First-principles data

Task: estimate the HSE06 hybrid DFT result for zinc-blende CdTe ([001], [110] shear strain component = +4.5%).
Answer: mean distance to the nearest neighbour 2.829 Å, shortest distance from Te to its first shell of neighbours 2.829 Å and longest distance from Te to its first shell of neighbours 2.857 Å

Q: What does r2SCAN meta-GGA give for AsAu3Ba2Pb4 [No. 115] (lattice fixed to that of Ba2Au3Sn4As)?
A: The mean distance to the nearest neighbour is 2.928 Å and the mean distance from the Pb site to its first shell of neighbours is 2.814 Å.

Q: What does r²SCAN+D3(BJ) give for AlGaIn2Se6 [No. 160] (uniaxial strain ∥ [11-20]: +1.5%, transverse dimensions constant)?
A: The mean distance to the nearest neighbour is 2.491 Å, the shortest distance from Ga to its first shell of neighbours is 2.344 Å and the longest distance from Ga to its first shell of neighbours is 2.504 Å.

Q: What does r2SCAN meta-GGA give for TaO [I-4m2] (on the lattice of VO)?
A: The mean distance to the nearest neighbour is 1.972 Å and the mean distance from the Ta site to its 4 nearest neighbours is 1.972 Å.

Q: What does r2SCAN meta-GGA give for Co4CuSe8 [No. 216] (uniaxial strain ∥ [001]: +2.4%, transverse dimensions constant)?
A: The mean distance to the nearest neighbour is 2.355 Å, the shortest distance from Cu to its first shell of neighbours is 2.359 Å and the longest distance from Cu to its first shell of neighbours is 2.359 Å.

Q: What does r2SCAN meta-GGA give for C2SnTa4Zn [No. 187] (lattice fixed to that of Ta4ZnGaC2)?
A: The mean distance to the nearest neighbour is 2.327 Å and the mean distance from the Sn site to its 12 nearest neighbours is 3.014 Å.

Task: estimate the r²SCAN+rVV10 result for TiMoSeTe3 [P-6m2] (on the lattice of NbMoSeTe3).
Answer: mean distance to the nearest neighbour 2.698 Å and mean distance from the Ti site to its 6 nearest neighbours 2.670 Å

Q: What does GGA-PBEsol give for MnNbRh2 [No. 123] (lattice fixed to that of MnVRh2)?
A: The mean distance to the nearest neighbour is 2.594 Å and the mean distance from the Nb site to its 12 nearest neighbours is 2.716 Å.

Task: estimate the r2SCAN meta-GGA result for KO3Ru [No. 148] (+4.5% equibiaxial strain in (0001), other strain components zero).
Answer: mean distance to the nearest neighbour 2.118 Å, shortest distance from Ru to its first shell of neighbours 1.983 Å and longest distance from Ru to its first shell of neighbours 1.993 Å

Q: What does r2SCAN meta-GGA give for YTiVIr2 [I-4m2] (on the lattice of YTiNbIr2)?
A: The mean distance to the nearest neighbour is 2.697 Å and the mean distance from the V site to its 4 nearest neighbours is 2.535 Å.

Q: What does r2SCAN meta-GGA give for Ga3As2Sb [Immm] (on the lattice of In3As2Sb)?
A: The mean distance to the nearest neighbour is 2.735 Å and the mean distance from the Ga site to its 6 nearest neighbours is 2.923 Å.

Task: estimate the r2SCAN meta-GGA result for NaYCo4O8 [F-43m] (-3% biaxial strain in the (001) plane, other dimensions held).
Answer: mean distance to the nearest neighbour 1.918 Å, shortest distance from Y to its first shell of neighbours 2.061 Å and longest distance from Y to its first shell of neighbours 2.061 Å

Task: estimate the r2SCAN meta-GGA result for CoNiP4W2 [No. 164] ([0001], [1-100] shear strain component = +4.5%).
Answer: mean distance to the nearest neighbour 2.281 Å, shortest distance from Co to its first shell of neighbours 2.225 Å and longest distance from Co to its first shell of neighbours 2.294 Å

Task: estimate the HSE06 hybrid DFT result for BrCsF6 [No. 166] (uniaxial strain ∥ [0001]: +3%, transverse dimensions constant).
Answer: mean distance to the nearest neighbour 2.053 Å, shortest distance from Cs to its first shell of neighbours 3.379 Å and longest distance from Cs to its first shell of neighbours 3.379 Å

Task: estimate the GGA-PBEsol result for BeAu2SiTeSe3 [P1] (on the lattice of BeAg2SiTeSe3).
Answer: mean distance to the nearest neighbour 2.356 Å and mean distance from the Au site to its 4 nearest neighbours 2.691 Å

Q: What does r2SCAN meta-GGA give for AgAsSn [No. 5] (lattice fixed to that of AuSnAs)?
A: The mean distance to the nearest neighbour is 2.540 Å and the mean distance from the Ag site to its 4 nearest neighbours is 2.609 Å.

Q: What does GGA-PBEsol give for GeW7 [No. 139] (lattice fixed to that of V7Ge)?
A: The mean distance to the nearest neighbour is 2.564 Å and the mean distance from the W site to its first shell of neighbours is 2.689 Å.

Task: estimate the GGA-PBEsol result for CeCoSb2 [P4/nmm] (spins up-up-down-down).
Answer: mean distance to the nearest neighbour 2.803 Å

Q: What does rev-vdW-DF2 give for V2Sn3S3Se7 [P3m1] (on the lattice of V2Pt3S3Se7)?
A: The mean distance to the nearest neighbour is 2.564 Å and the mean distance from the Sn site to its 6 nearest neighbours is 2.639 Å.

Task: estimate the HSE06 hybrid DFT result for FIN2Sr4 [No. 166] (lattice fixed to that of Sr4N2FBr).
Answer: mean distance to the nearest neighbour 2.703 Å and mean distance from the I site to its 6 nearest neighbours 3.365 Å

Task: estimate the HSE06 hybrid DFT result for a sheet of Ge2Bi2S5 (on the lattice of Ge2Bi2Se5).
Answer: mean distance to the nearest neighbour 2.752 Å, height between the outermost atoms 12.42 Å and mean distance from the S site to its first shell of neighbours 2.819 Å

Task: estimate the r2SCAN meta-GGA result for LaAgSbF [P4/nmm] (on the lattice of LaAgAsF).
Answer: mean distance to the nearest neighbour 2.654 Å and mean distance from the Sb site to its 4 nearest neighbours 2.769 Å

Task: estimate the r2SCAN meta-GGA result for ZrW2HfC4 [C2/m] (on the lattice of ZrW2TiC4).
Answer: mean distance to the nearest neighbour 2.189 Å and mean distance from the Hf site to its 6 nearest neighbours 2.251 Å

Q: What does GGA-PBEsol give for F3In [No. 221] (lattice fixed to that of ScF3)?
A: The mean distance to the nearest neighbour is 2.013 Å and the mean distance from the In site to its 6 nearest neighbours is 2.013 Å.

Task: estimate the HSE06 hybrid DFT result for CaCoO8S2 [No. 12] (uniaxial strain ∥ [100]: +1%, transverse dimensions constant).
Answer: mean distance to the nearest neighbour 1.583 Å, shortest distance from O to its first shell of neighbours 1.447 Å and longest distance from O to its first shell of neighbours 1.482 Å

Q: What does r²SCAN+D3(BJ) give for C16H10ZnN4S4 [No. 5] (+2% equibiaxial strain in (010), other strain components zero)?
A: The mean distance to the nearest neighbour is 1.255 Å, the shortest distance from H to its first shell of neighbours is 1.082 Å and the longest distance from H to its first shell of neighbours is 1.083 Å.

Task: estimate the GGA-PBEsol result for Ag2Cu2Ni3 [No. 12] (lattice fixed to that of Pd3Ag2Cu2).
Answer: mean distance to the nearest neighbour 2.561 Å and mean distance from the Ni site to its 12 nearest neighbours 2.722 Å

Task: estimate the GGA-PBEsol result for Al3BaCu6Eu2 [No. 12] (+3.6% equibiaxial strain in (010), other strain components zero).
Answer: mean distance to the nearest neighbour 2.619 Å, shortest distance from Cu to its first shell of neighbours 2.485 Å and longest distance from Cu to its first shell of neighbours 2.710 Å

Task: estimate the r2SCAN meta-GGA result for AgTi2 [No. 139] (uniaxial strain ∥ [100]: +1.5%, transverse dimensions constant).
Answer: mean distance to the nearest neighbour 2.840 Å, shortest distance from Ag to its first shell of neighbours 2.918 Å and longest distance from Ag to its first shell of neighbours 2.986 Å

Task: estimate the r2SCAN meta-GGA result for Nb2O6Pb [No. 51] (lattice fixed to that of BaNb2O6).
Answer: mean distance to the nearest neighbour 2.019 Å

Q: What does HSE06 hybrid DFT give for ClI5K2Na4 [No. 12] (lattice fixed to that of Na4Ag2I5Cl)?
A: The mean distance to the nearest neighbour is 2.991 Å and the mean distance from the K site to its 5 nearest neighbours is 3.230 Å.

Task: estimate the r2SCAN meta-GGA result for MnCr6Al6 [Immm] (on the lattice of MnCr6Ga6).
Answer: mean distance to the nearest neighbour 2.532 Å and mean distance from the Al site to its first shell of neighbours 2.703 Å